PBEsol run on Y3Fe4Ga4 (I-43m), (001) surface, 3.6 Å film finished: surface energy = 1.67 J m⁻²
PET-MAD-S 1.6 (machine-learned potential) run on trigonal Ti₃VC₂P₂ (P3m1, No. 156), (112̄0) slab, 4.7-Å-thick slab finished: surface energy = 2.66 J m⁻²